formula	symmetry	functional	result
C12H16Fe2N4O2S2	Cc	r²SCAN+rVV10	mean Bader basin volume V_Bader of N 18.1 Å^3; mean Bader basin volume V_Bader of H 6.5 Å^3; mean Bader basin volume V_Bader of Fe 9.6 Å^3; mean Bader basin volume V_Bader of C 10.1 Å^3; mean Bader basin volume V_Bader of O 19.8 Å^3; mean Bader basin volume V_Bader of S 23.3 Å^3
NbFePd14	P4/mmm, No. 123	r2SCAN meta-GGA	mean Bader basin volume V_Bader of Nb 12.2 Å^3; mean Bader basin volume V_Bader of Fe 10.7 Å^3; mean Bader basin volume V_Bader of Pd 15.4 Å^3
MnRhCuAu	I-4m2, No. 119	r2SCAN meta-GGA	mean Bader basin volume V_Bader of Mn 10.4 Å^3; mean Bader basin volume V_Bader of Rh 16.7 Å^3; mean Bader basin volume V_Bader of Cu 11.4 Å^3; mean Bader basin volume V_Bader of Au 18.6 Å^3
HoRh2B2C	I4/mmm	r2SCAN meta-GGA	mean Bader basin volume V_Bader of Ho 14.7 Å^3; mean Bader basin volume V_Bader of Rh 16.2 Å^3; mean Bader basin volume V_Bader of B 5.4 Å^3; mean Bader basin volume V_Bader of C 15.0 Å^3
Y2Zr2O5Se2	I4/mmm	r2SCAN meta-GGA	mean Bader basin volume V_Bader of Y 13.6 Å^3; mean Bader basin volume V_Bader of Zr 11.1 Å^3; mean Bader basin volume V_Bader of O 16.4 Å^3; mean Bader basin volume V_Bader of Se 28.3 Å^3
CsAg2I2Cl	Cmcm, No. 63	r²SCAN+rVV10	mean Bader basin volume V_Bader of Cs 39.4 Å^3; mean Bader basin volume V_Bader of Ag 22.7 Å^3; mean Bader basin volume V_Bader of I 48.5 Å^3; mean Bader basin volume V_Bader of Cl 29.0 Å^3
Sr2Cu(PO4)2	C2/m, No. 12	r²SCAN+U	mean Bader basin volume V_Bader of Sr 17.1 Å^3; mean Bader basin volume V_Bader of Cu 13.3 Å^3; mean Bader basin volume V_Bader of P 2.8 Å^3; mean Bader basin volume V_Bader of O 15.8 Å^3
NaPTeO5	P-1, No. 2	r2SCAN meta-GGA	mean Bader basin volume V_Bader of Na 8.5 Å^3; mean Bader basin volume V_Bader of P 2.8 Å^3; mean Bader basin volume V_Bader of Te 17.0 Å^3; mean Bader basin volume V_Bader of O 15.6 Å^3
Sr5SnTe6	C2/m	r²SCAN+rVV10	mean Bader basin volume V_Bader of Sr 20.6 Å^3; mean Bader basin volume V_Bader of Sn 26.8 Å^3; mean Bader basin volume V_Bader of Te 51.0 Å^3
Rb2NaSbCl6	Fm-3m	r²SCAN+rVV10	mean Bader basin volume V_Bader of Rb 31.3 Å^3; mean Bader basin volume V_Bader of Na 8.3 Å^3; mean Bader basin volume V_Bader of Sb 17.6 Å^3; mean Bader basin volume V_Bader of Cl 34.5 Å^3
YbIn2P2	R-3m, No. 166	r2SCAN meta-GGA	mean Bader basin volume V_Bader of Yb 16.2 Å^3; mean Bader basin volume V_Bader of In 24.7 Å^3; mean Bader basin volume V_Bader of P 27.9 Å^3
ZnGa4Al7	P-3m1, No. 164	r2SCAN meta-GGA	mean Bader basin volume V_Bader of Zn 16.8 Å^3; mean Bader basin volume V_Bader of Ga 18.4 Å^3; mean Bader basin volume V_Bader of Al 14.8 Å^3
ScPuS3	Pnma	r2SCAN meta-GGA	mean Bader basin volume V_Bader of Sc 9.9 Å^3; mean Bader basin volume V_Bader of Pu 20.3 Å^3; mean Bader basin volume V_Bader of S 26.5 Å^3
NpSb	P4/mmm	r²SCAN+rVV10	mean Bader basin volume V_Bader of Np 23.8 Å^3; mean Bader basin volume V_Bader of Sb 31.2 Å^3
KMn2O(HPO4)(PO4)	P21/m	r²SCAN+U	mean Bader basin volume V_Bader of K 18.6 Å^3; mean Bader basin volume V_Bader of Mn 8.1 Å^3; mean Bader basin volume V_Bader of H 1.6 Å^3; mean Bader basin volume V_Bader of P 2.8 Å^3; mean Bader basin volume V_Bader of O 15.2 Å^3
Sr2CdTcO6	P-1, No. 2	r2SCAN meta-GGA	mean Bader basin volume V_Bader of Sr 16.5 Å^3; mean Bader basin volume V_Bader of Cd 13.4 Å^3; mean Bader basin volume V_Bader of Tc 8.8 Å^3; mean Bader basin volume V_Bader of O 13.3 Å^3
Tl2BaSn2Se4	C2/m, No. 12	r²SCAN+rVV10	mean Bader basin volume V_Bader of Tl 31.4 Å^3; mean Bader basin volume V_Bader of Ba 27.3 Å^3; mean Bader basin volume V_Bader of Sn 24.4 Å^3; mean Bader basin volume V_Bader of Se 35.4 Å^3
KCu2NbS4	Ama2	r2SCAN meta-GGA	mean Bader basin volume V_Bader of K 23.6 Å^3; mean Bader basin volume V_Bader of Cu 13.7 Å^3; mean Bader basin volume V_Bader of Nb 13.7 Å^3; mean Bader basin volume V_Bader of S 31.0 Å^3
BaSn3	R-3m, No. 166	r2SCAN meta-GGA	mean Bader basin volume V_Bader of Ba 28.3 Å^3; mean Bader basin volume V_Bader of Sn 33.6 Å^3
Ti3Si	P63/mmc, No. 194	r2SCAN meta-GGA	mean Bader basin volume V_Bader of Ti 12.9 Å^3; mean Bader basin volume V_Bader of Si 23.1 Å^3
Cs2PtNpO6	I4/mmm, No. 139	r2SCAN meta-GGA	mean Bader basin volume V_Bader of Cs 32.5 Å^3; mean Bader basin volume V_Bader of Pt 19.7 Å^3; mean Bader basin volume V_Bader of Np 14.4 Å^3; mean Bader basin volume V_Bader of O 14.8 Å^3
CoFe3Cr2(PO4)6	R3, No. 146	r²SCAN+U	mean Bader basin volume V_Bader of Co 7.7 Å^3; mean Bader basin volume V_Bader of Fe 7.5 Å^3; mean Bader basin volume V_Bader of Cr 8.8 Å^3; mean Bader basin volume V_Bader of P 2.8 Å^3; mean Bader basin volume V_Bader of O 14.7 Å^3
Bi3SbTe6	R-3m, No. 166	r²SCAN+rVV10	mean Bader basin volume V_Bader of Bi 27.1 Å^3; mean Bader basin volume V_Bader of Sb 26.1 Å^3; mean Bader basin volume V_Bader of Te 39.6 Å^3
La6P2Te3S	C2/m	r²SCAN+rVV10	mean Bader basin volume V_Bader of La 23.6 Å^3; mean Bader basin volume V_Bader of P 32.6 Å^3; mean Bader basin volume V_Bader of Te 41.6 Å^3; mean Bader basin volume V_Bader of S 29.6 Å^3